DFT results

At the r²SCAN level, CdCu2SiSe4 [Pmn2_1] shows an avg. Bader vol. (Cu) of 15.4 Å^3, an avg. Bader vol. (Cd) of 21.2 Å^3, an avg. Bader vol. (Si) of 9.3 Å^3 and an avg. Bader vol. (Se) of 29.5 Å^3. At the r²SCAN level, GaAg2Y3 [P-3m1] shows an avg. Bader vol. (Y) of 17.2 Å^3, an avg. Bader vol. (Ag) of 29.7 Å^3 and an avg. Bader vol. (Ga) of 30.5 Å^3.